Simulation summary

compound & space group & system & theory & remark & result \\
\hline
Al(CH3)2Cl* → Al(CH3)2* + Cl* step on a NiAl(110) slab with Al/Ni termination and 2.4 acac per nm² already adsorbed & - & 1.64 nm² cell, acac: acetylacetonate & RPBE//rev-vdW-DF2 & the saddle has no imaginary mode on a rigid slab & transition-state energy relative to the gas-phase reactant 0.62 eV \\
transition state of the gas-phase ligand exchange MoO2(acac)2 + BH3 → MoH(O)2(acac) + BH2OC(CH3)(CHC(CH3)(O)) & - & singlet path, step 1 of 2; acac: acetylacetonate & ωB97X-V & - & imaginary frequency ν‡ (absolute value) 145 1/cm; Mo–B bond length (additional bond between the reactants) 2.81 Å; Mayer bond order of the additional Mo–B bond between the two reactants 0.14; overall charge on the first reactant's atoms by Hirshfeld (stockholder) partitioning 0.29 e \\
gas-phase proton-transfer reaction SiH3N(CH3)2 + H2O2 → SiH3OOH + HN(CH3)2 & - & - & transition-state theory with Eckart tunneling on ωB97M-V//ωB97X-D3(BJ) & this method missed its lab check on rates & log10(k_∞/cm³ molecule⁻¹ s⁻¹) at 100 °C -20.5; log10(k_∞/cm³ molecule⁻¹ s⁻¹) at 200 °C -19.2; log10(k_∞/cm³ molecule⁻¹ s⁻¹) at 300 °C -18.4; log10(k_∞/cm³ molecule⁻¹ s⁻¹) at 400 °C -17.7 \\
AlN, layered hexagonal, buckling suppressed by constraint, cation-site dopants Zn (8.33%) and Hf (8.33%) & - & clamped to the wurtzite phase's (0001) plane at -2% biaxial strain, one quasi-random Al40Zn4Hf4N48 cell & HSE06 on r2SCAN+rVV10 geometries & this method missed its lab check & theoretical E_gap (counting any defect levels) 3.29 eV \\
Gd,Ge-codoped t-Hf0.5Zr0.5O2 (P42/nmc) with 6.25% Gd and 3.12% Ge on the cation sublattice and 1.56% of O sites vacant for charge compensation & - & stress-free, one quasi-random Zr15Hf14Gd2GeO63 cell & r2SCAN+rVV10 & not checked against measurements & ε_∞ (mean) 4.86 \\
wurtzite ZnS with Mg on 16.7% of the cation sites & - & stress-free, one quasi-random Zn40Mg8S48 cell & r2SCAN+rVV10 & - & density ρ 3.785 g/cm³; effective polar phonon frequency for E ⊥ c 291 1/cm; effective polar phonon frequency parallel to c 286 1/cm \\
ZrB2 & P6/mmm & Sn on B's site, rich limits set by the pure elements or spontaneous vacancies, ignoring other compounds & optB86b-vdW on r2SCAN geometries & not checked against measurements; may not be converged with the cell's size & dissolution energy of Sn from bulk Sn (Zr-rich) 5.26 eV; dissolution energy of Sn from bulk Sn (B-rich) 6.83 eV \\
diamond(111), with one H on each top C atom, after replacing 1.1 H per nm² by Cl & - & removal of one surface atom as CCl(g), 0.88 nm² cell & r2SCAN+rVV10 & not checked against measurements; an upper bound & E_removal (easiest site found, any ligands from the surface) 10.00 eV \\
α-quartz silicon(IV) oxide & - & complex formed by an aluminum atom occupying a silicon lattice site and a hafnium atom occupying a silicon lattice site, charge 0, spin 1/2, about C1 symmetry & DD-PBE0 on HSE06 geometries & HSE06, which gave the structure, may spread the hole too far & net unpaired spin on all aluminum atoms combined -0.01 electrons; net unpaired spin on all hafnium atoms combined 0.00 electrons; net unpaired spin on all oxygen atoms combined 1.02 electrons; net unpaired spin on all silicon atoms combined 0.00 electrons \\
short-circuited capacitor of tetragonal P4mm KNbO3(001) with Co-terminated CoAl(001) electrodes & - & 16 cation planes thick, ending in NbO2 below and KO above, CsCl-type CoAl strained to fit the film, abrupt single-domain model, polarized toward the top interface & RPBE on r2SCAN+rVV10 geometries & not checked against measurements; carriers spilled into the film in r2SCAN+rVV10, so barriers and fields reflect a pinned band edge, not the interface & out-of-plane electric field in the film (negative when opposite to the polarization) -1.8 MV/cm \\
Si vacancy containing 3 H atoms close to the interface between HfSiO4 and the underlying Si(001) & - & 3.1 Å into the Si from interface 1, the upper (001) face of Si against HfSiO4 & HISS & one site in one model; includes a wider rearrangement of the stack; the defect moves or rebonds away from this site; not checked against measurements & binding energy against dissociation into 3 free H atoms (positive = bound), with charge 0 conserved 7.75 eV; binding energy against dissociation into 3 free H atoms (positive = bound), with charge -1 conserved 8.17 eV; energy to remove 3 H atoms to the free-atom limit, Fermi level at the top of the Si valence band 8.11 eV; binding energy relative to 3 free H atoms (positive if bound), Fermi level at mid-gap of Si 7.75 eV; E_b(3 H), free-atom reference, positive if bound, E_F at E_C(Si) 7.88 eV \\
3C-carborundum & #216 & tungsten atom occupying a silicon lattice site, charge +1, 1 unpaired electron, no free-carrier scattering, 1e20 defects/cm³ & r2SCAN + T-matrix and Boltzmann transport & this method missed its lab check on dopants that give free carriers; the defect's scattering is probably a little low; leaves out scattering by the defect's spin or reorientation; the force constants are rough & κ_L (300 K, defect IFC perturbation only) 227 W/mK \\
rupture of the Si–Cl bond in SiCl2(OH)-Cl by hydrolysis in aqueous medium with HF as promoter & - & 3 further explicit waters, etchant at 1 mol/L, associative path & ωB97M-V/SMD//B3LYP-D4 & this method missed its lab check & G(reactant complex) − G(separated reactants) at 25 °C 17.1 kJ mol⁻¹ \\
titanium diboride (TiB2) & #191 & carbon interstitial, most stable site, C taken from CH4 with release of H2 & PBEsol on rescaled r2SCAN geometries & not checked against measurements & dissolution energy neglecting zero-point vibrations 7.30 eV; solution energy with zero-point vibrational energy (ZPVE) evaluated at the r2SCAN level 6.76 eV \\
perovskite-type CaTiO3 in which zinc replaces 1 of the calcium atoms in 8 formula units & - & stress-free, space group Pm, pseudocubic axes a ≤ b ≤ c & DFT (LDA) & the same calculation in PBEsol on the r2SCAN+rVV10 structure missed its lab check & optical relative permittivity parallel to a 6.29; electronic dielectric constant ε_∞ along b 6.20; high-frequency relative permittivity parallel to the c axis 5.87 \\
amorphous In-Ga-Zn oxide (In:Ga:Zn = 1:1:4) & - & O atom (bonded to 1 In, 2 Ga and 1 Zn; 3.49 Å from the defect) at interstitial H (charge -1; as a hydroxyl; nearest metals Ga at 2.5 Å, Zn at 2.6 Å, Zn at 2.6 Å, Zn at 2.9 Å and Ga at 2.9 Å) & LAK on r2SCAN geometries & such values missed their lab check; a learned potential made the glass; it may ionize in a larger cell; metals trap two of the electrons, and in HSE06 such forms are almost never as stable as charge +1 & electric quadrupole coupling constant C_Q of the O-17 nucleus 2.43 MHz \\